Calculated properties

bare (100)-oriented MgO surface, ordered monolayer of the carboxylic acid C13H26O2 (R-COOH → RCOO* + H*, R = dodecyl, H* on a surface anion), Γ = 4.55 molecules nm⁻², 2/cell by optB88-vdW on rev-vdW-DF2 geometries (remark: not checked against measurements) -> average reaction energy per adsorbate (uncoated surface and gas as reference, negative = favourable) -2.95 eV